First-principles data

AmP(110) surface (Fm$\bar{3}$m), 11.9 Å film by PBEsol → vacuum work function 3.29 eV
Mg2SeTe (I-42d) by PET-OMat-S (machine-learned potential) → enthalpy of formation -1.06 eV atom⁻¹
Nb$_2$GaC(11$\bar{2}$0) surface (R$\bar{3}$m), 6.2 Å film by PBEsol → mean density of states in a window of roughly ±0.2 eV centred on E$_F$ 0.647 states/eV per atom
MnGeCl$_4$ (C2/m), neutral Cu in an interstitial position (Cu$_{i}$), 36-atom cell by r2SCAN+rVV10 → M$_{tot}$ per cell 29 Bohr magnetons, maximum local spin moment 4.540 Bohr magnetons